First-principles data

a (010)-oriented orthorhombic WPt2 surface (Immm) (5.9 Å thick) was studied in mTASK, where its density of states N(E) averaged over approximately EF ± 0.2 eV equals 0.873 states/eV per atom. Within HSE06 hybrid DFT, a substitutional vanadium impurity at the Cr site in monoclinic CrPd3Au2 (P2/m) (substitution level 1/4) is found to have a density of states N(E) averaged over approximately EF ± 0.4 eV of 0.349 states/eV per atom, a spin polarization ratio near the Fermi energy of -4.47 %, a net spin magnetisation per cell of 1.483 Bohr magnetons and a largest atomic spin magnetic moment of 3.730 Bohr magnetons. Within r²SCAN+SOC, a (110)-oriented tetragonal NbW5Mo4 surface (P4/mmm) (6.7 Å thick) is found to have a WF of 4.78 eV. a (100)-oriented tetragonal SrTiNiAs2 surface (I-4m2) (7.9 Å thick) was studied in HSE06 hybrid DFT (remark: doubtful: it includes the strain energy of another functional's geometry), where its surface energy per unit area equals 1.06 J m⁻². Neutral V(Ga) in tetragonal La5GaAl2 (I4/mcm) (32-atom simulation cell) was studied in r2SCAN meta-GGA, where its average nearest-neighbor outward relaxation at the defect site equals -0.084 Å and its greatest distance moved by any host atom equals 0.839 Å. Within r2SCAN meta-GGA, neutral V(Sr) in rhombohedral Ba2SrZn2Ga2 (R-3m) (28-atom simulation cell) is found to have a density of states N(E) averaged over approximately EF ± 0.4 eV of 0.808 states/eV per atom. Neutral Fe(Mn) in tetragonal FeMnAl2 (P4/mmm) (32-atom simulation cell) was studied in PBEsol+DMFT, where its largest paramagnetic-state d-shell local moment at long times equals 2.882 Bohr magnetons and its largest instantaneous d-shell moment m_inst equals 3.164 Bohr magnetons. FeCo2Ni5 (Cmmm) was studied in r2SCAN meta-GGA, where its mass density equals 9.016 g/cm³, its average nearest-neighbor distance equals 2.450 Å, its unit-cell edge length a equals 6.952 Å, its cell parameter along the b axis equals 7.153 Å, its cell parameter along the c axis equals 3.461 Å and its mean separation ⟨d⟩ between cobalt and its 12 closest neighbors equals 2.478 Å. Zr(Y) in tetragonal YGe2TaO8 (I-4m2) (substitution level 1/4) was studied in B3PW91, where its calculated maximum gap around the Fermi energy equals 5.199 eV and its calculated E_LUMO − E_HOMO equals 0.000 eV. a (010)-oriented orthorhombic ordered Ga0.5Al0.5N surface (Pna21) (15.7 Å thick) was studied in r2SCAN meta-GGA, where its ionization potential equals 6.09 eV. Y2AgZn4Al3 (P-4m2) was studied in r²SCAN+D3(BJ) (remark: doubtful), where its density of states N(E) averaged over approximately EF ± 0.4 eV equals 0.351 states/eV per atom. Cd substituting for Sn in Zr5Sn3P (P63/mcm) (1 in 12) was studied in HSE06 hybrid DFT, where its substitution energy equals 1.70 eV. Within GGA-PBEsol, monoclinic CdHg11S12 (Pm) is found to have an average volume per atom of 25.5 Å³ per atom. Within GGA-PBEsol, orthorhombic MnGaB (Cmmm) is found to have an average volume per atom of 10.7 Å³ per atom. Within PET-OMAD-S (machine-learned potential), the (10-10) surface of PdPtGe (P63mc) (7.1 Å film) is found to have a surface energy per unit area of 1.76 J m⁻². Within GGA-PBEsol, neutral V(Rb) (12-fold site) in tetragonal Rb5NaO2Te (P4/mmm) (36-atom simulation cell) (remark: doubtful) is found to have a net spin magnetisation per cell of 1 Bohr magnetons. Within DFT-LDA, Cu(Zn) (8-fold site) in orthorhombic Ca5Zn3 (Fmmm) (substitution level 1/12) is found to have a density of states N(E) averaged over approximately EF ± 0.4 eV of 0.906 states/eV per atom. Within HSE06 hybrid DFT, Si(Al) in FeSi-type PdAl (substitution level 1/16) (remark: doubtful) is found to have a substitution energy of 0.51 eV. a (001)-oriented monoclinic RbBS3 surface (P21/c) (11.2 Å thick) was studied in HSE06 hybrid DFT, where its calculated smallest valence-to-conduction band gap at the same k-point equals 3.322 eV. Within HSEsol, the (010) surface of Ba3Mg2As4 (C2/m) (4.5 Å film) is found to have a calculated VBM–CBM gap of 1.04 eV. Within GGA-PBEsol, a (010)-oriented monoclinic Zr2AlSi2 surface (C2/c) (7.8 Å thick) is found to have a surface energy per unit area of 1.86 J m⁻². Within DFT-LDA, the (10-10) surface of ZrNi3Ge2 (P63/mmc) (10.3 Å film) is found to have a WF of 4.76 eV. a (001)-oriented scheelite-type CaMoO4 surface (I41/a) (5.7 Å thick) was studied in r2SCAN meta-GGA, where its conduction band minimum below the vacuum level equals 3.63 eV. Within r2SCAN meta-GGA, a (11-20)-oriented trigonal CaZn2Bi2 surface (P-3m1) (9.1 Å thick) is found to have an ionization potential of 3.94 eV. Neutral Ni(i) in triclinic NiSe2V2O10 (P-1) (30-atom simulation cell) was studied in DSH, where its calculated maximum gap around the Fermi energy equals 3.242 eV, its calculated E_LUMO − E_HOMO equals 3.242 eV, its net spin magnetisation per cell equals 8 Bohr magnetons and its largest atomic spin magnetic moment equals 1.844 Bohr magnetons. andalusite (Al2SiO5) was studied in HISS, where its calculated maximum gap around the Fermi energy equals 8.011 eV and its calculated E_LUMO − E_HOMO equals 8.011 eV. Experimentally, it has a band gap of 9.2 eV (andalusite, 300 K, normal-incidence specular reflectance). tetragonal ordered MgS0.75Te0.25 (P-4m2) was studied in GGA-PBEsol, where its optical transition energy (median) equals 5.994 eV. Within r2SCAN meta-GGA, neutral Mn(i) in rhombohedral SrB2MnO6 (R-3) (40-atom simulation cell) is found to have a net spin magnetisation per cell of 19 Bohr magnetons and a largest atomic spin magnetic moment of 4.147 Bohr magnetons. monoclinic Cs5KH4F2 (C2/m) was studied in GGA-PBEsol, where its hole eff. mass (directional harmonic avg.) equals 0.988 m₀, its Hill-averaged shear modulus GH equals 8.92 GPa, its E_VRH equals 21.92 GPa, its ω_max(Γ) of the simulation cell equals 698.0 1/cm, its mixing energy relative to K3H2F and Cs3H2F in the Immm structure equals 10.59 meV per atom and its isotropic Poisson ratio (VRH) equals 0.229. a (100)-oriented monoclinic MgPb4Se5 surface (C2/m) (12.2 Å thick) was studied in DFT-LDA, where its conduction band minimum below the vacuum level equals 3.72 eV. Within HISS+SOC, the (11-20) surface of In4PAsSb2 (P3m1) (4.4 Å film) is found to have a conduction band minimum below the vacuum level of 3.44 eV. Mo(Ti) in cubic Ti6Al2O (Fm-3m) (substitution level 1/24) was studied in r2SCAN meta-GGA, where its average distance from the dopant atom to the nearest neighboring atom equals 2.216 Å and its change in average atomic volume equals -0.307 %.